Simulation summary

Cu14AlSn (Amm2), neutral B interstitial, 48-atom cell by r2SCAN → largest atomic shift in the host crystal 0.424 Å
SrTiVO5 (C2/c), neutral vanadium vacancy defect, 32-atom simulation cell by r2SCAN → mean radial displacement of the defect's first coordination shell (positive outward) 0.193 Å, largest atomic shift in the host crystal 0.462 Å
NiBi (100) (Cmcm), 5.5 Å thick film by HSE03+SOC (remark: doubtful: it includes the strain energy of another functional's geometry) → surface formation energy 0.64 J/m²
CuGaAl (101) (P4/nmm), 9.9 Å thick film by PBEsol → surface formation energy 1.28 J/m²
Ta2NbAl9 (I4/mmm), neutral antisite Al on the Nb sublattice, supercell size: 48 atoms, reference: pure elements by PET-MAD-S 1.6 (machine-learned potential) → formation energy E_f 2.94 eV
Ta2MoN3 (P-6m2), neutral antisite Mo on the Ta sublattice, 24-atom simulation cell by BEEF-vdW → density of electronic states g(E) within roughly 0.4 eV on either side of the Fermi level 0.392 states/eV per atom
Rb2Co2NiS4 (Fmmm) by r2SCAN+rVV10 → computed widest band gap in the vicinity of the Fermi level 0.492 eV, computed occupied-unoccupied gap 0.492 eV
BiSeBr (P3m1) by HLE17 → hole conductivity effective mass (directional harmonic mean) 1.463 m_0
CoPtO4 (I41md), Fe on the Co site, 1/4 substitution by r2SCAN → density of electronic states g(E) within roughly 0.4 eV on either side of the Fermi level 0.430 states/eV per atom
Ta12Cr (10-11) (R-3m), 9.2 Å thick film by HSE06 → computed Eg 0.00 eV
Ti2HfNb2C5 (R3m), W on the Nb site (site 2 of 2), 1/8 substitution by PBEsol → density of electronic states g(E) within roughly 0.4 eV on either side of the Fermi level 0.286 states/eV per atom
Ir2NiO6 (001) (P42/mnm), 13.9 Å thick film by PBEsol → WF 5.87 eV